First-principles data

formula; symmetry; case; theory; computed energy gap [eV]
rhombohedral Mg2Zn2S3Se; R3m; -; DFT-r2SCAN; 2.40
C20H20S2; P-1; at 0.5 GPa; PBEsol+D3(BJ); 2.68
tetragonal V2CoIrSi2; P-4m2; +2% axial strain along [110] at fixed cross-section; DFT-HSE06; 1.21
rhombohedral COS; R3m; (10-10) plane strained biaxially by -1%; r2SCAN+D3(BJ); 5.06
monoclinic Y2WMoGe2C; Cm; in the unit cell of Y2WMoSi2C; DFT-r2SCAN; 0.00
tetragonal Ag8Ni; I4/mmm; in the unit cell of Pt8Ni; DFT-HSE06; 0.00
monoclinic Sc5HfN5; C2/m; P = 6 GPa; r2SCAN+SOC; 0.00
monoclinic AgSe2O5; C2/c; (001) plane strained biaxially by -1.5%; optPBE-vdW; 0.00
rhombohedral Lu2CS; R-3m; -; DFT-PBEsol; 0.00
tetragonal Zn4Se2STe; I-42m; -; DFT-PBEsol; 1.29
Cs2NaGaBr6; Fm-3m; on the lattice of Cs2NaInBr6; DFT-PBEsol; 1.47
rhombohedral Cs5AuAsP; R3m; -; DFT-PBEsol; 0.70